[Zn(H3SiO4)2(H2O)3]⁰(aq), trigonal bipyramidal, singlet, ligand bound by 2 O, protonated at O ×6; ligand, in any protonation state: silicate | B3LYP-D4/C-PCM with 12 explicit outer waters | average Zn–O(ligand) bond length: 2.012 Å | mean Zn–O(water) bond distance: 2.139 Å | number of solute–H···OH₂ hydrogen bonds to the outer waters: 9 | H-bond count with outer waters (solute as acceptor): 7